[r²SCAN] TiC2O6 in Pa-3: heat of formation = -2.0 eV per atom
[r2SCAN+U] InCrB2O6 in R-3: heat of formation = -2.5 eV per atom
[r²SCAN] MAX-phase SnHf2N: heat of formation = -1.1 eV per atom
[r²SCAN] CoZrGe in Pnma: heat of formation = -0.7 eV per atom
[r²SCAN] YPb2 in I41/amd: heat of formation = -0.5 eV per atom; vs experiment: YPb2 (phase not stated): formation enthalpy -111.7 kJ/mol (direct isoperibol calorimetry)
[r²SCAN] Ga2CuLiS4 in I-4: heat of formation = -0.9 eV per atom
[r2SCAN+rVV10] Ca4Au5Ge3 in Pm: heat of formation = -0.8 eV per atom
[r²SCAN] AlPd5Se2 in I4/mmm: heat of formation = -0.5 eV per atom
[PBEsol] In3Sr7N2 in Cmmm: heat of formation = -0.5 eV per atom
[r2SCAN+U] V2MgO6 in P-1: heat of formation = -2.5 eV per atom; vs experiment: V2MgO6 (C2/m): formation enthalpy -2208.3 kJ/mol (298 K)
[r²SCAN] Ho4Rh7Ge6 in Im-3m: heat of formation = -1.0 eV per atom
[r²SCAN] Co6Mn5As in Cmmm: heat of formation = -0.2 eV per atom
[PBEsol] YB6 in Pm-3m: heat of formation = -0.4 eV per atom
[r2SCAN+rVV10] ZnAl2Se2S2 in C2: heat of formation = -1.1 eV per atom
[r2SCAN+rVV10] Sn2Th in Cmcm: heat of formation = -0.6 eV per atom
[r2SCAN+rVV10] In2KSe2 in R-3m: heat of formation = -0.7 eV per atom
[r²SCAN] In2Pd4La in I4/mmm: heat of formation = -0.8 eV per atom
[r2SCAN+rVV10] GdK3I6 in P21/c: heat of formation = -1.7 eV per atom
[r²SCAN] Ag4Pd6MgLi4Si16 in F-43m: heat of formation = -0.2 eV per atom
[r²SCAN] ScBi3S6 in P21/m: heat of formation = -0.8 eV per atom
[r2SCAN+U] HfMnSr2O6 in I4/m: heat of formation = -3.1 eV per atom
[r2SCAN+rVV10] ThBa3Te7 in Imm2: heat of formation = -1.6 eV per atom
[r²SCAN] Cu2SiTe2Se in Cmc21: heat of formation = -0.2 eV per atom
[HSE06+D3] Hf3O3N2 in Cmcm: heat of formation = -2.8 eV per atom